Calculated properties

Q: What does PBEsol give for MnCo7 (P4/mmm)?
A: The net magnetization is 1.34 μ_B/atom.

Q: What does LDA give for ordered AgZn0.5Hg0.5AsS3 (P1)?
A: The directional harmonic mean hole mass ⟨1/mh*⟩⁻¹ is 0.599 m_e.

Task: estimate the PBE result for CaInAlO4 (R3m).
Answer: electron band mass 0.33 m_e

Q: What does PBE give for PbTi2HfO6 (R32)?
A: The volumetric mass density is 7.924 g/cm^3, the mean nearest-neighbour distance is 2.037 Å, the a is 5.632 Å, the c lattice constant is 13.22 Å and the mean bond length between the Pb site and its 3 nearest neighbours is 2.443 Å.

Q: What does HSE06@PBE give for AlTaO4 (aluminium tantalate) (Pbcn) (+1% equibiaxial strain in (010))?
A: The calculated minimum vertical band gap is 5.354 eV.

Task: estimate the PBEsol result for Nb2Si3C5 (R3m) (under uniaxial strain of -1% in the [0001] direction).
Answer: a 3.179 Å, c lattice constant 40.20 Å, volumetric mass density 4.674 g/cm^3, mean nearest-neighbour distance 1.933 Å, shortest C–neighbor distance in the first coordination shell 1.892 Å and maximum first-shell C–neighbour separation r_max 2.141 Å

Task: estimate the LDA result for Pb2ZnSe3 (P-3m1).
Answer: bulk modulus B 67 GPa

Q: What does r²SCAN give for ordered AlAs0.25Sb0.75 (P-43m)?
A: The C44 is 44.48 GPa.

Q: What does PBEsol give for SrMgTi2O6 (I4mm)?
A: The calculated electronic band gap is 2.53 eV.

Task: estimate the r²SCAN result for HfPtSe2Te2 (P2/m) (under an applied pressure of 1.5 GPa).
Answer: maximum first-shell Pt–neighbour separation r_max 2.759 Å and volumetric strain -5.880 %

Task: estimate the PET-OMAD-S (machine-learned potential) result for TaNbO5 (Pmn2_1).
Answer: atomic volume 13.8 Å³ per atom

Q: What does PBE give for Nb2CoCuSn2 (P3m1)?
A: The E_f is 0.05 eV atom⁻¹.

Q: What does PW91 give for Si2CN4 (Aea2)?
A: The calculated electronic band gap is 4.17 eV.

Q: What does r²SCAN give for a sheet of BiSbSeTe2 (+4.5% uniaxial strain in its plane, at right angles to a shortest lattice vector)?
A: The E_vac − E_CBM is 4.82 eV.

Q: What does r²SCAN give for LaAgSb2 (P4/nmm)?
A: The atomic volume is 26.9 Å³ per atom.

Task: estimate the PET-OMat-S+D3(BJ) (machine-learned potential) result for ordered AlSe0.5S0.5 (P-6m2).
Answer: polycrystalline shear modulus in the Voigt-Reuss-Hill approximation 18.41 GPa, Young's modulus (Voigt–Reuss–Hill average) 46.32 GPa, C11 96.17 GPa, C12 30.17 GPa, C13 11.13 GPa and C33 34.01 GPa